According to GGA-PBEsol, the (1 0 1) surface of C16 Al2Cu (3.7 Å film) has a work function of 4.50 eV. At the PET-OMAD-S (machine-learned potential) level, the (11-20) surface of CdPbSSe in R3m (8.1 Å film) shows a surface energy of 0.36 J/m2. According to PET-OMat-S+D3(BJ) (machine-learned potential), the (11-20) surface of CuPt-ordered GaAlAs2 in R3m (6.0 Å film) has a surface energy of 0.91 J/m2. According to PET-OMAD-S (machine-learned potential), OS3Zn4 in Pm-3m (remark: doubtful: the cell and its end members may not have kept one structure) has an energy of mixing from ZnO and ZnS in the Fm-3m structure of 154.4 meV/atom. According to PW91, LiZr in P4/nmm has a density of states within about 0.4 eV of the Fermi level of 0.807 states/eV per atom. According to SCAN, a neutral O vacancy (V_{O}) in CdO in Fm-3m (32-atom cell) has a calculated widest gap near the Fermi level of 0.506 eV and a calculated gap between filled and empty levels of 0.506 eV. Experiment gives undoped CdO (rocksalt, Fm-3m) a band gap of 0.84 eV (300 K, indirect). According to PET-OMat-S (machine-learned potential), In6As2Sb3P in Cm has a highest zone-centre vibration of the computed cell of 253.7 cm⁻¹. At the GGA-PBEsol level, Cu3Ni in R-3m shows a lattice constant a of 2.495 Å, a lattice constant c of 24.58 Å, a density of 9.373 g/cm³, a mean distance to the nearest neighbour of 2.485 Å and a shortest distance between two atoms of 2.481 Å. At the r2SCAN+rVV10 level, an atomically thin sheet of Janus SSeSn in P3m1 (3 layers) (remark: doubtful) shows an electron affinity of 5.82 eV. At the PET-MAD-S 1.6+D3(BJ) (machine-learned potential) level, MoSeTe in Pmn21 shows a bulk modulus of 34 GPa. At the PET-OMat-S (machine-learned potential) level, E-phase NiSiTi shows a formation energy of -0.82 eV/atom. At the vdW-DF-cx level, the (111) surface of K2S in Fm-3m (4.2 Å film) shows an ionization energy of 2.74 eV. According to r²SCAN, HfS4Ti in Pc has a volume of 19.1 Å³/atom. According to vdW-DF-C09, the (11-20) surface of InY2 in P63/mmc (5.3 Å film) has a density of states within about 0.2 eV of the Fermi level of 1.498 states/eV per atom. At the DFT-LDA level, the (1 0 0) surface of CMoTi in I-4m2 (6.3 Å film) shows a density of states within about 0.2 eV of the Fermi level of 0.791 states/eV per atom. According to r²SCAN, K4Pb2P2BrCl in Immm (remark: doubtful: the k-mesh, or the interpolation on it, may be too coarse) has a highest zone-centre vibration of the computed cell of 286.1 cm⁻¹. At the DFT-LDA level, an atomically thin sheet of BN in P-6m2 (3 layers) shows an ionization energy of 6.12 eV. According to GGA-PBEsol, B3GaP4 in P-43m has a shear modulus (Hill average) of 112.4 GPa, a Young's modulus (Hill average) of 265.7 GPa, a highest zone-centre vibration of the computed cell of 710.4 cm⁻¹, an energy of mixing from GaP and BP in the F-43m structure of 208.2 meV/atom, a Poisson's ratio (Hill average) of 0.182 and a Vickers hardness (empirical estimate) of 16.98 GPa. At the GGA-PBEsol level, a neutral O vacancy (next to 2 Fe and 1 Sb) in FeSbO4 in Cmmm (24-atom cell) shows a largest spin moment on one atom of 3.672 μB. At the GGA-PBEsol level, a neutral Te vacancy in Cd4S2SeTe in R3m (32-atom cell) shows a mean outward shift of the defect site's first shell of neighbours of -0.346 Å and a largest shift of a host atom of 0.653 Å. At the MACE-MPA-0 (machine-learned potential) level, CoCu in P4/mmm (remark: doubtful: the cell and its end members may not have kept one structure) shows an energy of mixing from Co and Cu in the Fm-3m structure of 176.0 meV/atom. At the PBE+D3(BJ) level, an atomically thin sheet of 1T-NbSe2 (2 layers) shows a density of states within about 0.2 eV of the Fermi level of 0.569 states/eV per atom. At the LDA (VWN) level, 2H-S2Ta shows a density of states within about 0.2 eV of the Fermi level of 0.763 states/eV per atom. At the GGA-PBEsol level, 6H-Ba4O9Ta2 in P63/m shows a calculated widest gap near the Fermi level of 4.040 eV and a calculated gap between filled and empty levels of 4.040 eV.